- amorphous InGaZnO_x (In/Ga/Zn molar ratio 3/1/1), In atom (bonded to 6 O at 2.07 to 2.40 Å), no defects, quench #8: r2SCAN with semicore states (remark: such values missed their lab check, which had only other elements; a learned potential made the glass) C_Q(¹¹⁵In) 139 MHz